(10-10) face of GaN with no preadsorbed species, etch step CF4(g) → CF3 (on 1 Ga and 1 N) + F (on 1 Ga) (CF4 breaking its C-F bond), cell area 0.99 nm² by HSE06-D3(BJ)//r2SCAN+rVV10 (remark: not checked against measurements) -> activation barrier (from the adsorbed state) 2.05 eV, transition-state energy (relative to the separated reactants) 1.82 eV, reverse barrier 4.48 eV, overall barrier (largest rise from any state to a later one) 2.05 eV
cubic ZnS, migration of the fluorine interstitial, path: the lowest for long-range travel, charge -1 by HSE06 (remark: not checked against measurements) -> migration barrier 1.32 eV, migration volume (positive if pressure raises the barrier) -2.1 Å³, slope of the migration barrier with tensile biaxial strain in the (001) plane (minimum over orientations) -22 meV/%, slope of the migration barrier with tensile biaxial strain in the (001) plane (maximum over orientations) 23 meV/%, slope of the migration barrier with tensile strain under uniaxial stress along [110] (minimum over orientations) -51 meV/%, slope of the migration barrier with tensile strain under uniaxial stress along [110] (maximum over orientations) 29 meV/%
pseudomorphically strained Os thin film on an adsorbate-free ZrN(100) substrate, 2 ML by r2SCAN+rVV10 -> work function 5.07 eV, shortest distance from the first layer to substrate N 2.09 Å, Bader charge per atom of the first layer -0.08 e, magnitude of the top layer's Hirshfeld spin moment per atom 0.10 μB, top layer's d-band centre relative to the Fermi level -1.68 eV
pristine surface of amorphous InGaZnO4, N atom (in C6H18N3Ti; bonded to 2 C and Ti, and to Zn of the surface; one of 2 alike) of reacted Ti(NMe2)4 (split into C6H18N3Ti (on O and Zn) and C2H6N (on Ga)), adsorption density 0.86 nm⁻² by PBEsol ΔSCF on r2SCAN+rVV10 geometries (remark: its lab check passed, but had no case like this; one small patch, and a learned potential made the glass; other products may be lower) -> core-level N 1s binding energy (from the vacuum level of the adsorbate-free surface, calibrated to one measured line) 404.74 eV
β-Si3N4, bismuth substitutional on silicon (Bi_Si), spin state with total moment 1 μB for defect charge -2 and 0 μB for defect charge -3 by HISS (remark: it has rearranged away from the named sites; such values missed their lab check) -> vertical photoionization energy (electron release from charge -3) 2.36 eV, vertical emission energy if radiative (hole capture at charge -3) 4.26 eV
polar orthorhombic (Pca21) HfO2, clamped to the polar phase's (101) plane at +2% biaxial strain, in its own lowest orientation by HSE06 on r2SCAN+rVV10 geometries (remark: not checked against measurements) -> computed band gap 6.07 eV
silicon (100) surface (2×1) whose dimers each carry one hydrogen atom and one OH group, with all the groups on the same side of the row, C atom (in C4F5; bonded to 2 F and C; 1.9 Å above the adsorbate-free surface's top heavy atom) of reacted hexafluorobutadiene (split into C4F5 (on Si) and F (on Si)), adsorption density 0.85 nm⁻² by r2SCAN ΔSCF on r2SCAN+rVV10 geometries (remark: not checked against measurements; other products may be lower; less sure, as electrons probably drifted into a level that the hole pulls down) -> core-level C 1s binding-energy shift (relative to C bonded to 2 F and C in gaseous C4F6) -2.28 eV, final-state (screening) part of the C 1s shift (relative to C bonded to 2 F and C in gaseous C4F6) -1.58 eV
α-cristobalite SiO2(101) with 4.9 Q³ silanols/nm², surface O atom (bonded to H, and to F of the adsorbate; accepting an H bond from O, donating an H bond to O; 1.0 Å above the adsorbate-free surface's top heavy atom) beside reacted F2 (split into F (on Si) and FHO (with OH from the slab, with no bond to the surface)), adsorption density 0.61 nm⁻² by r2SCAN ΔSCF on r2SCAN+rVV10 geometries (remark: its lab check passed, but had no case like this; other products may be lower; less sure, as electrons probably drifted into a level that the hole pulls down) -> core-level O 1s binding energy (from the vacuum level of the adsorbate-free surface, calibrated to one measured line) 540.74 eV, core-level O 1s binding-energy shift (relative to the substrate's own line) 2.77 eV, final-state (screening) part of the O 1s shift (relative to the substrate's own line) 0.68 eV
HF adsorption complex on clean W(110), coverage 0.88 per nm², reacted: split into F (on W) and H (on W), 1 F-H bond opened by RPBE (remark: the same calculation in r2SCAN+rVV10 missed its lab check; other products may be lower) -> reactive adsorption energy from the gas (negative if exothermic) -1.45 eV
clean, distorted cubic TaN(100) surface, C atom (in C3H10NSi; bonded to 3 H and Si; one of 2 alike) of reacted SiMe3(NHSiMe3) (split into C3H10NSi (on Ta) and C3H9Si (on Ta)), adsorption density 0.65 nm⁻² by r2SCAN ΔSCF on r2SCAN+rVV10 geometries (remark: its lab check passed, but had no case like this; the thin slab distorts; the surface is metastable, as it has a lower form; the slab is probably too thin, so it may be 0.4 eV off; other products may be lower; the hole is probably overscreened in this small cell; a charge-transfer final state, so the main line may lie higher) -> core-level C 1s binding energy (from the Fermi level, calibrated to one measured line) 285.27 eV
Ni31Si12 (P321) by optB88-vdW//rev-vdW-DF2 (remark: not checked against measurements) -> harmonic free energy of formation at 200 °C -0.430 eV/atom, harmonic free energy of formation at 300 °C -0.432 eV/atom, harmonic free energy of formation at 400 °C -0.434 eV/atom
copper (100) surface, bare before adsorption, with 1.0 × 10¹⁴ H atoms/cm² adsorbed, removal of one surface atom as Cu(g), 1.01 nm² supercell by RPBE//r2SCAN+rVV10 (remark: not checked against measurements; an upper bound) -> removal energy (at the easiest site found, with any ligands taken from the surface) 3.35 eV
acid hydrolysis of the In–As bond in the InAs cluster model InCl2(H2O)-AsH2 by aqueous H3O⁺, hydrolysis in 1 M etchant with 3 extra explicit solvent waters by ωB97M-V/SMD//B3LYP-D4 (remark: this method missed its lab check; the metal has fewer neighbors than in many solids, so may react far more easily than its film; the metal may hold too few waters; ωB97M-V's barriers on metals are below measured ones) -> gas-phase electronic part of the Gibbs energy barrier at 25 °C 21.3 kJ/mol, continuum solvation part of the Gibbs energy barrier at 25 °C -3.5 kJ/mol, zero-point part of the Gibbs energy barrier at 25 °C -0.3 kJ/mol, thermal enthalpy part of the Gibbs energy barrier at 25 °C -4.2 kJ/mol, entropic (-TΔS) part of the Gibbs energy barrier at 25 °C 64.2 kJ/mol
otherwise clean GaAs(001)-β2(2×4), reaction Cl* → Cl(g) (desorption of a radical) at a surface As atom, a neighbouring As bears nothing, the dimer is a top one, 2.55 nm² cell by rev-vdW-DF2//r2SCAN+rVV10 (remark: not checked against measurements) -> desorption energy 1.93 eV
δ-ZnCl2(100), reaction Zn* + Cl* + CH3OH(g) → Zn(OCH3)* + HCl(g) at a top Zn atom (originally bonded to 4 Cl), 1.82 nm² cell by RPBE//r2SCAN+rVV10 (remark: not checked against measurements) -> reaction energy of the ligand's uptake 0.75 eV
tetragonal ZrO2, interstitial copper (Cu_i) by HSE06 (remark: a lower state may be missing; less sure for a partly filled d or f shell; the host's gap may be too narrow; this method missed its lab check) -> transition level above valence band (+3/+2) 1.16 eV, transition level below conduction band (+3/+2) 4.58 eV, transition level above valence band (+2/+1) 2.39 eV, transition level below conduction band (+2/+1) 3.35 eV, transition level above valence band (+1/-1) 5.15 eV, transition level below conduction band (+1/-1) 0.59 eV